Computed values

BaLaFeRuO6 (space group No. 82) by DFT-r2SCAN -> length of lattice vector a 5.600 angstrom, unit cell dimension c 8.020 angstrom, ρ_calc 6.988 g cm⁻³, ⟨dNN⟩ 2.119 angstrom
CaPt2GeSi (space group No. 129) by HISS -> cell volume per atom 18 Å³ per atom
La3Fe2Ge2 (space group Immm) by DFT-PBEsol -> lowest zone-center optical phonon frequency (negative if imaginary) 57.04 cm⁻¹
MgAl2Se4 (space group No. 46), C2-ordered by DFT-PBEsol -> formation enthalpy -0.9 eV atom⁻¹
PbGe2SeTe2 (space group No. 139) by DFT-PBEsol -> lowest zone-center optical phonon frequency (negative if imaginary) -70.38 cm⁻¹
ordered Hf0.5Zr0.5Si2C3 (space group No. 8), ε_biax = +2% in the (001) plane, all other strains zero by DFT-PBEsol -> hole conductivity effective mass (directional harmonic mean) 0.912 mₑ, avg. in-plane stress (+ = tension) 8.248 GPa
KYS2 (space group R-3m) by DFT-r2SCAN -> bulk modulus K 47 GPa
BaTi2GaO6 (space group No. 8) by MS-PBEl -> computed band gap 0.3 eV
C31H19N3 (space group No. 9), under biaxial strain of -1% in the (001) plane by rVV10 -> computed minimum direct energy gap 2.229 eV
Mg2Cd5STe6 (space group Cm) by DFT-HSE06 -> computed minimum direct energy gap 1.772 eV
cesium uranate (space group No. 139), under biaxial strain of +2.25% in the (001) plane by DFT-r2SCAN (remark: doubtful: two programs disagree under PBEsol) -> min. Cs–1NN distance 3.183 angstrom
PuNTe (space group No. 129), under biaxial strain of +2% in the (001) plane by DFT (LDA) -> magnetic moment per atom 1.2 μ_B/atom
AlB4N5 (space group No. 82) by RPA@r2SCAN (remark: doubtful: it includes the strain energy of another functional's geometry) -> formation enthalpy -1.2 eV atom⁻¹
W2Ru5Pt (space group No. 38) by DFT-r2SCAN -> bulk modulus K 333 GPa
Tl2MgBr2Cl2 (space group No. 139) by DFT-HSE06 -> formation enthalpy -1.4 eV atom⁻¹
ordered PbS0.25Se0.25Te0.5 (space group No. 12) by DFT-r2SCAN -> cell volume per atom 31 Å³ per atom
BaSb (space group Fm-3m) by DFT-r2SCAN -> cell volume per atom 45 Å³ per atom
Mg2NiO3 (space group No. 164) by PBEsol+DMFT -> maximum dynamically screened moment of a d shell in the paramagnetic state 1.884 μB, maximum instantaneous local moment of a d shell 1.913 μB
CaEuFe4Si4 (space group No. 65), under biaxial strain of -2% in the (010) plane by DFT-HSE06 -> magnetic moment per atom 1.8 μ_B/atom
delafossite copper indium oxide (space group No. 166), sheared by +4.5% between the [1-100] and [11-20] axes by DFT-HSE06 -> computed minimum direct energy gap 2.620 eV, elastic strain energy 4.925 meV per atom, shear stress σs 2.553 GPa
Mn2Ni3AlS8 (space group No. 166) by PET-OMat-S (machine-learned potential) -> formation enthalpy -0.5 eV atom⁻¹
In3B5N6As2 (space group No. 25) by r2SCAN+D3(BJ) (remark: doubtful: it relaxed to a cell whose proportions differ from the given one's by over 8%) -> formation enthalpy 0.2 eV atom⁻¹
MgLa2CoC (space group No. 123), under 6 GPa by DFT-r2SCAN -> cell volume per atom 20 Å³ per atom
DyNi2Pb (space group No. 225) by PBEsol+SOC -> density of states within about 0.2 eV of the Fermi energy 2.127 states/eV per atom, maximum local spin moment 4.618 μB, max. abs. orbital moment on a single atom 2.804 μB